{"compound": "rhombohedral Mn3VO3F3", "space_group": "R3, #146", "method": "r2SCAN+rVV10", "ΔE_f [eV/atom]": -2.49}
{"compound": "monoclinic Y2ZnGe", "space_group": "P21/m, #11", "method": "BEEF-vdW", "ΔE_f [eV/atom]": -0.63}
{"compound": "Zr2Ta3Si4", "space_group": "P21/c", "method": "DFT (r2SCAN)", "ΔE_f [eV/atom]": -0.86}
{"compound": "RbTlBi2O4", "space_group": "C2", "method": "DFT (r2SCAN)", "ΔE_f [eV/atom]": -1.24}
{"compound": "cubic Cs2LuAuBr6", "space_group": "Fm-3m, #225", "method": "hybrid DFT (HSE06)", "ΔE_f [eV/atom]": -1.60}
{"compound": "TmYbPt6B2", "space_group": "P4mm", "method": "DFT (PBE)", "ΔE_f [eV/atom]": -0.86}
{"compound": "α-Sb2Te3", "method": "r2SCAN+D4", "ΔE_f [eV/atom]": -0.12, "experiment": "formation enthalpy -57 kJ/mol (trigonal)"}
{"compound": "orthorhombic TlCaBr3", "space_group": "Pnma, #62", "method": "r2SCAN+rVV10", "ΔE_f [eV/atom]": -1.77}
{"compound": "triclinic Li2CrO3", "space_group": "P-1, #2", "method": "r2SCAN+U", "ΔE_f [eV/atom]": -2.22}
{"compound": "monoclinic CsAlTeS", "space_group": "C2, #5", "method": "HSEsol", "ΔE_f [eV/atom]": -1.20}
{"compound": "Hg2Cd5S6Cl2", "space_group": "Imm2", "method": "r2SCAN+rVV10", "ΔE_f [eV/atom]": -0.70}
{"compound": "monoclinic TlSbP2Se6", "space_group": "P21, #4", "method": "r2SCAN+rVV10", "ΔE_f [eV/atom]": -0.26}
{"compound": "Rb4AsTe4", "space_group": "P3", "method": "r2SCAN+rVV10", "ΔE_f [eV/atom]": -0.85}
{"compound": "monoclinic Ga2Ti7O6", "space_group": "C2/m, #12", "method": "r2SCAN+rVV10", "ΔE_f [eV/atom]": -2.40}
{"compound": "orthorhombic Mg5NiMnO8", "space_group": "Immm, #71", "method": "r2SCAN+U", "ΔE_f [eV/atom]": -2.44}
{"compound": "orthorhombic Ba2LuGaO5", "space_group": "Cmcm, #63", "method": "hybrid DFT (HSE06)", "ΔE_f [eV/atom]": -2.84}
{"compound": "rhombohedral CaPbTi2O6", "space_group": "R3, #146", "method": "DFT (r2SCAN)", "ΔE_f [eV/atom]": -2.97}
{"compound": "Ni3Fe2TiO8", "space_group": "R-3m", "method": "DFT (r2SCAN)", "ΔE_f [eV/atom]": -1.85}
{"compound": "monoclinic Li3Al2H8(BH4)", "space_group": "P21, #4", "method": "DFT (r2SCAN)", "ΔE_f [eV/atom]": -0.24}
{"compound": "orthorhombic HfNbB3", "space_group": "Cmcm, #63", "method": "DFT (r2SCAN)", "ΔE_f [eV/atom]": -0.97}
{"compound": "TlCu2VS4", "space_group": "P2", "method": "DFT (r2SCAN)", "ΔE_f [eV/atom]": -0.72}
{"compound": "tetragonal MoBeB", "space_group": "I41md, #109", "method": "DFT (r2SCAN)", "ΔE_f [eV/atom]": -0.37}
{"compound": "orthorhombic GdRu2Si", "space_group": "Cmcm, #63", "method": "DFT (r2SCAN)", "ΔE_f [eV/atom]": -0.64}
{"compound": "tetragonal NiZr2N2", "space_group": "I4/mmm, #139", "method": "DFT (r2SCAN)", "ΔE_f [eV/atom]": -0.91}
{"compound": "cubic LiBa", "space_group": "Pm-3m, #221", "method": "DFT (r2SCAN)", "ΔE_f [eV/atom]": 0.02}
{"compound": "Li2Rh2Be15", "space_group": "R-3m", "method": "DFT (PBE)", "ΔE_f [eV/atom]": -0.07}
{"compound": "CsLaCu2S4", "space_group": "Pc", "method": "DFT (r2SCAN)", "ΔE_f [eV/atom]": -1.14}
{"compound": "monoclinic Cs2K4Fe2O5", "space_group": "C2/m, #12", "method": "DFT (r2SCAN)", "ΔE_f [eV/atom]": -1.46}
{"compound": "AuCN", "space_group": "P6mm", "method": "r2SCANh", "ΔE_f [eV/atom]": 0.36}
{"compound": "orthorhombic VNiB", "space_group": "Cmcm, #63", "method": "DFT (PBE)", "ΔE_f [eV/atom]": -0.56}
{"compound": "orthorhombic Cs2Au2BrCl5", "space_group": "Cmmm, #65", "method": "r2SCAN+rVV10", "ΔE_f [eV/atom]": -1.27}
{"compound": "ThUN2", "space_group": "R-3m", "method": "DFT (PBE)", "ΔE_f [eV/atom]": -1.39}